DFT results

According to DFT (PBE), ZnCo2S4 [I41/amd] has a lattice constant a of 6.808 Å and a lattice constant c of 9.631 Å. At the DFT-LDA level, a 2D sheet of In3Ga3Se4Te2 [Cm] (1 ML) (remark: doubtful: it includes the strain energy of another functional's geometry) shows an energy of formation of -0.40 eV/atom. According to DFT (PBE), Ga substituting for Si in TaSiC2 [P63mc] (1 in 8) has a lattice constant a of 3.240 Å, a lattice constant c of 11.07 Å, a mean distance from the doped site to its 4 nearest neighbours of 2.067 Å and a change in volume per atom of 1.160 %. According to DFT (PBE), TaN [P63/mmc] has a density of states within about 0.2 eV of the Fermi level of 0.166 states/eV per atom and a mean Fermi velocity of 4.320 10⁵ m/s.